PdLi3 (Fm-3m); DFT-PBE; net spin moment: 0.00 μB per atom
Ga8Rh3Np3 (Imm2); DFT-r2SCAN; net spin moment: 0.00 μB per atom